| Crystal | Symmetry | System | Functional | Remark | Result |
|---|---|---|---|---|---|
| Nb₂N | P3̄1m | Ca diffusion by exchange with a vacancy, substitutional on the Nb site, paired with V_Nb | optB86b-vdW on r2SCAN geometries | the same calculation in r2SCAN missed its lab check | E_a for diffusion at constant c_v 3.14 eV |
| the reaction CH3CH2I* → CH2CH2I* + H* on Rh(111) precovered with 6.0 Cl per nm² | - | 1.01 nm² cell | r2SCAN+rVV10//rev-vdW-DF2 | the same calculation in rev-vdW-DF2 missed its lab check on clean surfaces' barriers; the slab's lower magnetic state isn't used | barrier height from the adsorbed reactant to the transition state 1.14 eV; reverse activation barrier from the separately adsorbed products 0.58 eV; transition-state energy relative to that on the clean surface, both referenced to the gas phase 1.28 eV |
| breaking of the Hf-O bond in a cluster model of HfO₂, Hf(OH)₃-OHf(OH)₃, on reaction with HF in the aqueous phase | - | 6 additional explicit waters, etchant concentration 1 mol/L, via initial coordination of the entering group to the metal | LC-ωPBE-D3(BJ)/SMD//B3LYP-D4 | this method missed its lab check; the change with temperature is unreliable; the metal has fewer neighbors than in many solids, so may react far more easily than its film; the metal may hold too few waters; ωB97M-V's barriers on metals are below measured ones; forms with a further bridge, which can be much lower, were left out | log10 k (Eyring, per bond, k in s⁻¹, 80 °C, 1 M etchant) 4.7 |
| GaAs | F-43m | O on As's site at the As core of the Lomer edge dislocation, Burgers vector 1/2⟨110⟩, line along ⟨110⟩, glide plane (001), core structure: 5/7 ring, one defect per 16.0 Å of line | HSE06 on r2SCAN geometries | not checked against measurements; the crystal between the cell's cores is strongly sheared | thermodynamically stable defect charge state at the core, E_F at 47% of the band gap above the VBM 1 e; equilibrium charge state q in the bulk for E_F = E_VBM + 47% of E_g 1 e; charge transition level ε(+1/-1) in the bulk, relative to the VBM 0.97 eV |
| Ni₃Si | Pm3̄m | Mo diffusion by exchange with a vacancy, substitutional on the Ni site, paired with V_Ni | optB86b-vdW on r2SCAN geometries | not checked against measurements | impurity–vacancy binding energy (positive if attractive) 0.26 eV |
| Rh(111)/Pca2_1-Hf₀.₅Zr₀.₅O₂(111)/Rh(111) junction in short circuit | - | 6 cation planes thick, ordered alloy, fcc Rh strained to fit the film, abrupt single-domain model, polarization counted from cubic fluorite, polarized from bottom to top, with one O vacancy just under cation plane 3 from the bottom (by its place in the cubic fluorite), on a site that is threefold in the bulk, one per 45 Å², neutral cell | PBEsol with a finer k-mesh on r2SCAN+rVV10 geometries | not checked against measurements; includes a local reversal of the film's polarization; the defect may be spread over several sites; includes a change in the film far from the defect; includes a slide or shear of the stack; includes the electrode's rearranging | vacancy formation energy E_f (O₂ reference at 0 K, no correction) 4.29 eV |
| C substituting for O, with H added, near the a-SiO₂/a-InGaZnO₄ interface | - | 1.2 angstroms inside the SiO₂ (amorphous) from interface 1 | r2SCAN | one site in one model; includes a wider rearrangement of the stack; an unsure charge correction; the passivant doesn't stay bonded at the defect; not checked against measurements | passivation energy with respect to molecular H₂ for E_F at midgap of amorphous InGaZnO₄ (exothermic < 0) -0.93 eV |
| Cu(111) (clean surface) | - | surface Cu atom (bonded to 9 Cu, and to O of the adsorbate; 0.1 Å above the adsorbate-free surface's top heavy atom) beside intact adsorbed PO(OMe)3, areal coverage of 1.14 per square nanometer | r2SCAN+rVV10 | - | minimum Cu–Cu bond length 2.53 Å; Cu-Cu bond length (max) 2.56 Å; distance from surface Cu to the bonded O atom of the adsorbate 2.08 Å |
| InGaZnO4 | P2/m | Al on Ga's site next to interstitial O, with its cations ordered, net spin 0 μB at charge +2 and 1 μB at charge +1 | HSE06 | - | configuration coordinate displacement ΔQ for the +2/+1 transition 9.08 amu^½ Å; largest atomic displacement between the +2 and +1 charge states 0.90 Å |
| hydroxylated α-Al₂O₃(11̄02) (4.1 nm⁻² terminal OH, 4.1 nm⁻² bridging OH) | - | etch step *Al + *OH + HCl(g) → *Al-Cl + H2O(g) (HCl turning OH into H2O), lateral cell size: 1.22 nm² | HSE06-D3(BJ)//r2SCAN+rVV10 | not checked against measurements; a better way to the gas may need less; no saddle was found | overall energy barrier (largest increase from any state to a subsequent one, including desorption) 1.58 eV |
| tetragonal TiBaO₃ | - | interstitial Au | HSE06 | the perfect host is probably unstable at 0 K; this charge state isn't settled | shortest Au–O separation, defect charge +3 1.97 Å; shortest Au–O separation, defect charge +1 1.95 Å |
| VSi2 | P6222 | C40 structure, in shear on (0001) along [01-10], other stresses relaxed | r2SCAN | this method missed its lab check | τ_ideal (true shear stress, first peak) 24.6 GPa; ratio of ideal shear strength to shear modulus 0.168 |
| Zn substituting for Cu at the Σ5 (310)[001] symmetric tilt grain boundary in θ-CuAl2 | - | one solute atom per 0.91 nm² | PBEsol | not checked against measurements | energy change on moving the solute from a substitutional site in bulk CuAl₂ to the most stable segregation site 0.00 eV |
| bare MgO(100) | - | ordered monolayer of the carboxylic acid C13H26O2 (R-COOH → RCOO* + H*, R = dodecyl, H* on a surface anion), 4.55 molecules per nm², 2 per cell | optB88-vdW on rev-vdW-DF2 geometries | this kind of calculation missed its lab check; such changes were mostly too negative | WF shift vs. uncoated substrate (flat-band vacuum-level step) 0.78 eV |
| 1L AlS (GaSe type) on polar 1L Ga₂S₃ (α-In₂Se₃ type) | - | 1×1 on 1×1 cells, the polar layer strained to fit, as the polar layer's dipole switches from away from GaSe-type AlS to toward it | HSE06-D3(BJ) on r2SCAN+rVV10 geometries | not checked against measurements | energy change per unit area 0.51 meV/Å²; change in the vacuum-to-vacuum electrostatic potential difference, Δ(φ_above − φ_below) 3.364 V |
| amorphous In-Ga-Zn oxide (In:Ga:Zn = 2:1:1) | - | O atom (bonded to 2 In and 2 Zn; 2.89 Å from the defect) at an O vacancy holding one H (charge -1; as H on metal; the missing O was bonded to 2 In and 1 Ga; nearest metals In at 2.0 Å, In at 2.1 Å, Ga at 2.1 Å, Zn at 2.7 Å and Zn at 3.2 Å) | LAK on r2SCAN geometries | such values missed their lab check; a learned potential made the glass; it may ionize in a larger cell; metals trap two of the electrons, and in HSE06 such forms are almost never as stable as charge +1 | ¹⁷O quadrupole coupling constant (C_Q) 1.29 MHz |